Calculated properties

Ir₅CuZn₆ [Cmmm, orthorhombic] by r²SCAN → plasma frequency ω_p 5.07 eV, rms electron group velocity at E_F 5.15 ×10⁵ m/s, resistivity–mean free path product (ρλ) 11.5 ×10⁻¹⁶ Ω m², smallest principal plasma frequency 4.22 eV, maximum plasma energy ħω_p 5.95 eV, resistivity–mean free path product along the best axis 9.17 ×10⁻¹⁶ Ω m²
Ba₂Pd₄Sn₃Ge [P-4m2, tetragonal] by r²SCAN → plasma frequency ω_p 4.31 eV, rms electron group velocity at E_F 5.65 ×10⁵ m/s, resistivity–mean free path product (ρλ) 15.6 ×10⁻¹⁶ Ω m², smallest principal plasma frequency 2.76 eV, maximum plasma energy ħω_p 4.91 eV, resistivity–mean free path product along the best axis 11.8 ×10⁻¹⁶ Ω m²
Sc6Ni5Ge [Immm] by r²SCAN → plasma frequency ω_p 4.57 eV, rms electron group velocity at E_F 4.48 ×10⁵ m/s, resistivity–mean free path product (ρλ) 11.1 ×10⁻¹⁶ Ω m², smallest principal plasma frequency 4.31 eV, maximum plasma energy ħω_p 4.85 eV, resistivity–mean free path product along the best axis 10.1 ×10⁻¹⁶ Ω m²
LaMg₁₁Zn [C2/m, monoclinic] by r²SCAN → plasma frequency ω_p 4.19 eV, rms electron group velocity at E_F 6.66 ×10⁵ m/s, resistivity–mean free path product (ρλ) 20.3 ×10⁻¹⁶ Ω m², smallest principal plasma frequency 3.43 eV, maximum plasma energy ħω_p 5.33 eV, resistivity–mean free path product along the best axis 13.5 ×10⁻¹⁶ Ω m²